Calculated properties

Task: estimate the r²SCAN result for LiBeBO3 [P63/m, #176].
Answer: ρ_calc 2.45 g/cm3, energy relative to competing phases 65 meV per atom and E_coh 5.98 eV per atom

Q: What does r²SCAN+rVV10 give for Rb4PbO3 [Pbca, #61]?
A: The bulk modulus B0 is 26 GPa.

Q: What does r²SCAN give for Rb7Ba2Ni [C2/m, #12]?
A: The heat of formation is 0.04 eV per atom.

Q: What does PBE+U linear response, mean field give for LiVOF [P4/mmm, #123] (transition: Néel)?
A: The T_N^MFA (linear response) is 407 K.

Q: What does HSE give for beta-Ag2Te?
A: The ρ_calc is 8.13 g/cm3.
When it is measured, the density is 8.405 g/cm³ (III, hessite, monoclinic, 298 K, natural mineral).

Q: What does r²SCAN, quasi-harmonic to first order give for LuBi2O4I [P4/mmm, #123]?
A: The r2SCAN-calculated average linear thermal expansivity at T = 300 K is 14.8 ppm/K, the average linear thermal expansion coefficient from 300 to 1000 K calculated with r2SCAN is 15.7 ppm/K, the r2SCAN-calculated mean Grüneisen constant at 300 K is 1.51 and the thermal pressure coefficient αK_T at 300 K calculated with r²SCAN is 2.95 MPa/K.

Task: estimate the r²SCAN result for Na3MgNbO5 [P1, #1].
Answer: ρ_calc 3.76 g/cm3, energy relative to competing phases 95 meV per atom and E_coh 5.01 eV per atom

Q: What does r²SCAN+rVV10 give for SrPd2Zn2 [I4/mmm]?
A: The shear modulus is 23 GPa and the elastic modulus is 64 GPa.